Computed values

r²SCAN+rVV10 predicts that a Mo atom (in ClMoO2; bonded to 2 O and Cl, and to 3 Mo of the surface) of reacted MoO2Cl2 (split into ClMo (on Mo), 2 × O (on Mo) and Cl (on Mo)) on bare Mo(110) (coverage 0.89 per nm²) (remark: other products may be lower) has a smallest bond length d(Mo–O) of 2.14 Å, a d$_{max}$(Mo–O) of 2.21 Å, a length of the Mo–Cl bond of 2.30 Å, a shortest bond length Mo-Mo (to the surface) of 2.48 Å, a longest bond length Mo-Mo (to the surface) of 2.72 Å and a height above the topmost non-hydrogen atom of the adsorbate-free surface of 1.8 Å.